r²SCAN predicts that LiTaO2 [P63/mmc] has a volume per atom of 9.5 A^3/atom.
r²SCAN's bands fitted to HSE06's (with spin-orbit coupling) gives Cu3SbS4 [P-43m] (temperature: 300, bands: hse06, doping: 19) a HSE06+SOC band gap of the bands used (negative for band overlap) of 1.62 eV.